Calculated properties

Crystal & System & Method & Remark & Quadrupole coupling C_Q of ¹⁷O [MHz] & Field-gradient asymmetry η \\
\hline
amorphous InGaZnO4 generated with a cooling rate of 3 K/ps & O atom (bonded to 1 In, 2 Ga and 1 Zn; 2.73 Å from the defect) at an O vacancy holding two H (charge 0; as two H on metals; the missing O was bonded to 2 In, 1 Ga and 1 Zn; nearest metals Ga at 1.7 Å, Zn at 2.0 Å, In at 2.2 Å, In at 2.6 Å and Zn at 3.3 Å) & r2SCAN & such values missed their lab check; a learned potential made the glass; the sign means little, as η is near 1 & -2.39 & 0.96 \\